First-principles data

According to HSE06, Al$_2$InB$_2$N$_5$ (Imm2) (+3% strain along the [001] axis, no transverse cell relaxation) has an average nearest-neighbor distance of 1.729 Å, a minimum distance from N to its nearest neighbors of 1.576 Å and a longest N bond length in the first coordination shell of 2.125 Å. At the r2SCAN level, Co$_2$RuNb (P4/mmm) (shear strain of +4.5% between the [001] and [110] directions) shows an average nearest-neighbor distance of 2.576 Å, a minimum distance from Ru to its nearest neighbors of 2.576 Å and a longest Ru bond length in the first coordination shell of 2.660 Å. According to r2SCAN, Nb2WSi6 (C222) (on the lattice of V2WSi6) has an average nearest-neighbor distance of 2.482 Å and an average Nb-site bond length (10 nearest neighbors) of 2.591 Å. According to r2SCAN, Sn$_2$Ca$_2$SiP (P4mm) (fixed Ca$_2$Sn$_2$AsP cell) has an average nearest-neighbor distance of 2.628 Å and an average Si-site bond length (first coordination sphere) of 2.480 Å. According to r2SCAN, GaAgRhIr (F-43m) (fixed IrRhZnGa cell) has an average nearest-neighbor distance of 2.597 Å and an average Ag-site bond length (8 nearest neighbors) of 2.597 Å. At the r2SCAN level, CdMg$_2$P$_2$ (P3m1) (fixed Mg$_2$ZnP$_2$ cell) shows an average nearest-neighbor distance of 2.544 Å and an average Cd-site bond length (7 nearest neighbors) of 2.709 Å. At the HSE06 level, BaNiO2 (No. 63) (+2.4% [001]/[010] shear strain) shows an average nearest-neighbor distance of 2.075 Å, a minimum distance from Ni to its nearest neighbors of 1.874 Å and a longest Ni bond length in the first coordination shell of 1.874 Å. According to r2SCAN+rVV10, SnO (Pmn2$_1$) (shear strain of +2.4% between the [100] and [001] directions) has an average nearest-neighbor distance of 2.118 Å, a minimum distance from O to its nearest neighbors of 2.118 Å and a longest O bond length in the first coordination shell of 2.131 Å. At the HSE06 level, Zn$_2$Cd$_2$MgS$_5$ (Imm2) (+1% (001) biaxial strain, out-of-plane dimension fixed) shows an average nearest-neighbor distance of 2.451 Å, a minimum distance from Cd to its nearest neighbors of 2.543 Å and a longest Cd bond length in the first coordination shell of 2.548 Å. According to r2SCAN+rVV10, PdGeS$_4$ (P2/m) (fixed PdGeSe$_4$ cell) has an average nearest-neighbor distance of 2.429 Å and an average S-site bond length (3 nearest neighbors) of 2.445 Å. At the r2SCAN level, BaTiAs2 (P63/mmc) (+3.6% biaxial strain in the (0001) plane, other dimensions held) shows an average nearest-neighbor distance of 2.864 Å, a minimum distance from As to its nearest neighbors of 2.720 Å and a longest As bond length in the first coordination shell of 2.720 Å. At the r2SCAN level, TiAuGa2 (P4/mmm) (on the lattice of TiAuAl2) shows an average nearest-neighbor distance of 2.787 Å and an average Ga-site bond length (12 nearest neighbors) of 2.813 Å. At the r2SCAN level, Sr$_2$Zn$_2$GeSn (P-6m2) (fixed Ba$_2$Zn$_2$GeSn cell) shows an average nearest-neighbor distance of 2.934 Å and an average Sr-site bond length (12 nearest neighbors) of 3.617 Å. At the r2SCAN+D3(BJ) level, monoclinic As$_2$Se$_3$ (P2$_1$/c) (-3% strain along the [001] axis, no transverse cell relaxation) shows an average nearest-neighbor distance of 2.399 Å, a minimum distance from As to its nearest neighbors of 2.389 Å and a longest As bond length in the first coordination shell of 2.437 Å. According to HSE06, Sn$_2$CdMgP$_2$As$_2$ (P1) (+3% strain along the [100] axis, no transverse cell relaxation) has an average nearest-neighbor distance of 2.576 Å, a minimum distance from Cd to its nearest neighbors of 2.609 Å and a longest Cd bond length in the first coordination shell of 2.702 Å. According to PBEsol, InWV$_2$ (P4/mmm) (fixed Ti$_2$WIn cell) has an average nearest-neighbor distance of 2.725 Å and an average V-site bond length (9 nearest neighbors) of 2.795 Å.